DFT results

DFT-PBEsol predicts that Pt4Au (C2/m) has a K0 of 261 GPa. DFT-r2SCAN predicts that a (010) slab of Hg₂Zn₃Se₃Te₂ (Cm, No. 8) (4.2-Å-thick slab) has an ionization potential of 5.67 eV. DFT-r2SCAN predicts that a Ti_Zr center in ScZrP₂ (R3̄m, No. 166) (sublattice concentration 1/7) has a density of states N(E) averaged over approximately EF ± 0.4 eV of 0.376 states/eV per atom. GAM gives the (110) surface of TiTaMoAl (P4mm) (9.2 Å film) a work function of 4.69 eV. DFT-r2SCAN gives the (11-20) surface of CoNiCu6 (P3m1) (5.0 Å film) a work function of 4.42 eV. SG4 predicts that Te substituting for Sb (site 1 of 2) in Ga7As5Sb2 (Cm) (1 in 6) (remark: doubtful) has a substitution energy of 0.12 eV. DFT-PBEsol gives B2 CoFe a density of states N(E) averaged over approximately EF ± 0.4 eV of 0.869 states/eV per atom, a near-EF spin polarization of -64.77 % and a maximum local spin moment of 2.736 μ_B. Experiment gives it an ordered moment of 2.9 μB (for Fe). DFT-HSE06 predicts that a (112̄0) slab of Nb₄CuGaC₂ (P6̄m2, No. 187) (7.8-Å-thick slab) has a theoretical band gap of 0.00 eV.